Q: What does PET-OMAD-S (machine-learned potential) give for CaAl2Se3S (space group Ccc2)?
A: The E_f is -1.24 eV per atom.

Q: What does GGA-PBEsol give for wurtzite Si0.5Ge0.5 (external pressure of 2 GPa)?
A: The cell volume per atom is 20.7 Å3/atom.

Q: What does PBEsol+D3(BJ) give for ordered In0.6Al0.4P0.8Sb0.2 (space group Imm2) (remark: doubtful: it includes the strain energy of another functional's geometry)?
A: The E_f is -0.19 eV per atom.

Task: estimate the GGA-PBEsol result for La2Co2PbSi (space group P4mm) (on the lattice of La2Co2GeSi).
Answer: DOS within ~0.2 eV of EF 0.698 states/eV per atom, spin polarization near the Fermi level 35.12 % and maximum site-projected spin moment 0.308 μB